Computed values

[PBE0-D4//rev-vdW-DF2] gaseous OsC8H7O2 in the saturated vapor over solid Os2(C5H4Me)2(CO)4, hypothetical molecular crystal, P21/c, primitive cell containing 2 f.u., structure prototype: the Ru analog (remark: the same calculation in rev-vdW-DF2 missed its lab check on differences between like compounds; melting and decomposition are ignored; this method overstates metal-organics' vapor pressures, on average over tenfold): equilibrium mole fraction at the temperature corresponding to a vapor pressure of 1 mmHg = 4.7e-07